DFT results

Fe1 Ti1 in P4mm by r2SCAN (remark: the magnetic order is undecided) -> largest atom-resolved magnetic moment 2.51 μ_B, saturation magnetisation μ_0M_s 0.36 T, abs(P(EF)) 25 %, magnetic energy difference ΔE = E_other − EFM (lowest-energy other order) 0.0 meV per magnetic atom